Q: What does PBE0-D3(BJ) give for gaseous MoCl4(OiPr)?
A: The closest Mo-Cl separation between the central atom and its ligands is 2.252 Å, the longest Mo-Cl bond length, centre to ligand is 2.324 Å, the Mo-O bond distance, center to ligand is 1.767 Å, the IAO atomic charge at the Mo center is 1.36 e and the Bader partial charge on the Mo centre is 2.23 e.

Q: What does ωB97X-D3(BJ) give for gaseous MoCl4(NEt2)⁻ (triplet, anion of: tetrachloro(diethylamido)molybdenum)?
A: The shortest center-to-ligand Mo-Cl distance is 2.331 Å, the maximum Mo–Cl distance (central atom to ligand) is 2.408 Å, the distance between Mo and N is 1.877 Å, the narrowest Cl–Mo–Cl angle is 88 deg, the maximum Cl-Mo-Cl angle is 168 deg and the min ∠Cl-Mo-N is 96 deg.

Task: estimate the ωB97X-D3(BJ) result for gaseous MoCl5(OH) (name: pentachloro(hydroxo)molybdenum).
Answer: shortest center-to-ligand Mo-Cl distance 2.258 Å, maximum Mo–Cl distance (central atom to ligand) 2.353 Å, distance between Mo and O 1.820 Å, narrowest Cl–Mo–Cl angle 82 deg, maximum Cl-Mo-Cl angle 176 deg and min ∠Cl-Mo-O 79 deg

Q: What does ωB97X-D3(BJ) give for gaseous MoCl4(NEt2) (name: tetrachloro(diethylamido)molybdenum)?
A: The shortest center-to-ligand Mo-Cl distance is 2.253 Å, the maximum Mo–Cl distance (central atom to ligand) is 2.330 Å, the distance between Mo and N is 1.821 Å, the narrowest Cl–Mo–Cl angle is 87 deg, the maximum Cl-Mo-Cl angle is 169 deg and the min ∠Cl-Mo-N is 95 deg.